Simulation summary

rev-vdW-DF2 predicts that CN/HfN(100), Hf/N-terminated surface (1.03 nm² cell) (remark: not checked against measurements; lies above a mixture of thinner and denser layers in rev-vdW-DF2) has an adlayer formation energy per adsorbate at 9.7 nm⁻², from CH4(g), NH3(g) and H2(g) of 2.40 eV. RPBE//rev-vdW-DF2 gives an adlayer of CH on Ru(10-15) (1.35 nm² cell) a mean energy of formation per adsorbate from CH4(g) and H2(g) at 0.7 per nm² of 0.87 eV, a mean energy of formation per adsorbate from CH4(g) and H2(g) at 3.0 per nm² of 0.82 eV, a mean energy of formation per adsorbate from CH4(g) and H2(g) at 5.9 per nm² of 0.99 eV, a mean energy of formation per adsorbate from CH4(g) and H2(g) at 8.9 per nm² of 1.11 eV, a mean energy of formation per adsorbate from CH4(g) and H2(g) at 11.8 per nm² of 1.19 eV and a mean energy of formation per adsorbate from CH4(g) and H2(g) at 12.6 per nm² of 1.30 eV. r²SCAN+rVV10//rev-vdW-DF2 gives atomic F adlayer on Co(0001) (0.85 nm² cell) (remark: not checked against measurements) an average formation energy per adsorbate at a coverage of 15.3 nm⁻², relative to gas-phase F2 of -3.42 eV and an average formation energy per adsorbate at a coverage of 18.8 nm⁻², relative to gas-phase F2 of -3.32 eV. RPBE//rev-vdW-DF2 gives N-covered NiAl(110) surface with Al/Ni termination (atomic N adlayer) (0.94 nm² cell) (remark: not checked against measurements) an average formation energy per adsorbate at a coverage of 1.1 nm⁻², relative to gas-phase N2 of 0.13 eV. r²SCAN+rVV10//rev-vdW-DF2 gives N adlayer on the Si-terminated C54 TiSi2(111) surface (1.36 nm² cell) (remark: not checked against measurements; the surface itself rearranges; at best metastable in rev-vdW-DF2; lies above a mixture of thinner and denser layers in rev-vdW-DF2) an average formation energy per adsorbate at a coverage of 11.0 nm⁻², relative to gas-phase N2 of -1.26 eV. rev-vdW-DF2 predicts that (CH3)3CN-covered Mo(321) (1.67 nm² cell) (remark: not checked against measurements) has an adlayer formation energy per adsorbate at 4.2 nm⁻², from CH4(g), NH3(g) and H2(g) of 1.25 eV. RPBE//rev-vdW-DF2 predicts that an adlayer of atomic Cl on Rh(211) (1.07 nm² cell) has an average formation energy per adsorbate at a coverage of 0.9 nm⁻², relative to gas-phase Cl2 of -2.11 eV, an average formation energy per adsorbate at a coverage of 3.7 nm⁻², relative to gas-phase Cl2 of -1.90 eV, an average formation energy per adsorbate at a coverage of 5.6 nm⁻², relative to gas-phase Cl2 of -1.72 eV, an average formation energy per adsorbate at a coverage of 7.5 nm⁻², relative to gas-phase Cl2 of -1.51 eV and an average formation energy per adsorbate at a coverage of 9.4 nm⁻², relative to gas-phase Cl2 of -1.25 eV. rev-vdW-DF2 predicts that CN* on Al-terminated γ-TiAl(110) (1.37 nm² cell) (remark: not checked against measurements; the surface itself rearranges; at best metastable in rev-vdW-DF2; may be far too high, as forms that rebuild the surface were set aside) has an adlayer formation energy per adsorbate at 14.6 nm⁻², from CH4(g), NH3(g) and H2(g) of 1.55 eV. r²SCAN+rVV10//rev-vdW-DF2 predicts that CHC-covered Pt(111) (1.29 nm² cell) (remark: the surface itself rearranges; at best metastable in rev-vdW-DF2; may be far too high, as forms that rebuild the surface were set aside) has a mean energy of formation per adsorbate from CH4(g) and H2(g) at 7.0 per nm² of 3.58 eV and a mean energy of formation per adsorbate from CH4(g) and H2(g) at 7.8 per nm² of 3.91 eV. rev-vdW-DF2 gives an adlayer of atomic H on Al-terminated Al3Ta(110) (1.4 nm² cell) (remark: not checked against measurements; at best metastable in rev-vdW-DF2; lies above a mixture of thinner and denser layers in rev-vdW-DF2) an average formation energy per adsorbate at a coverage of 21.5 nm⁻², relative to gas-phase H2 of -0.02 eV. optB88-vdW//rev-vdW-DF2 gives the CN adlayer on the Si-terminated RhSi(011) surface (MnP-type structure, axes b < a < c) (1.58 nm² cell) (remark: not checked against measurements; the surface itself rearranges; at best metastable in rev-vdW-DF2; may be far too high, as forms that rebuild the surface were set aside) an adlayer formation energy per adsorbate at 12.6 nm⁻², from CH4(g), NH3(g) and H2(g) of 3.14 eV. RPBE//rev-vdW-DF2 gives an adlayer of CH on Si-terminated tetragonal WSi2(112) (1.24 nm² cell) (remark: not checked against measurements; the surface itself rearranges) a mean energy of formation per adsorbate from CH4(g) and H2(g) at 4.8 per nm² of 1.34 eV, a mean energy of formation per adsorbate from CH4(g) and H2(g) at 6.4 per nm² of 1.43 eV, a mean energy of formation per adsorbate from CH4(g) and H2(g) at 8.0 per nm² of 1.52 eV, a mean energy of formation per adsorbate from CH4(g) and H2(g) at 8.8 per nm² of 1.56 eV and a mean energy of formation per adsorbate from CH4(g) and H2(g) at 11.3 per nm² of 1.96 eV.